Calculated properties

We ran DFT (PBEsol) on disorder due to antisite defects in PtAl intermetallic in No. 198 (chemical long-range order 0.75 on a scale from 0 for random to 1 for ordered) and found that its typical spacing from one aluminum atom to the closest other aluminum atom is 2.78 Å, its typical dNN(Al→Pt) is 2.51 Å and its typical spacing from one platinum atom to the closest other platinum atom is 2.81 Å.